We ran DFT (r2SCAN) on Mg2NiGe2 in C2/m, No. 12 and found that its plasma frequency is 4.73 eV, its Fermi velocity vF (rms) is 6.97 ×10⁵ m/s, its ρλ is 16.3 ×10⁻¹⁶ Ω m², its lowest plasma frequency ωp is 3.61 eV, its maximum Drude plasma frequency is 5.69 eV and its ρ0λ along the best axis is 11.9 ×10⁻¹⁶ Ω m².
When V6WCo in Pm-3 is calculated with DFT (r2SCAN), the interband imaginary permittivity ε″ at 0.5 eV is 98, the interband imaginary permittivity ε″ at 0.75 eV is 73, the interband imaginary permittivity ε″ at 1 eV is 66, the interband imaginary permittivity ε″ at 1.25 eV is 54, the interband imaginary permittivity ε″ at 1.5 eV is 51 and the interband imaginary permittivity ε″ at 2 eV is 32.
We ran r2SCAN+U on KCo2O4 in Pmmn, No. 59 and found that its minimum cobalt–oxygen bond distance d_min is 1.87 angstrom and its minimum potassium–oxygen bond distance d_min is 2.62 angstrom.
When Ti3NiPd3As4 in Pm, No. 6 is calculated with DFT (r2SCAN), the density of electronic states at εF is 0.17 per eV per atom.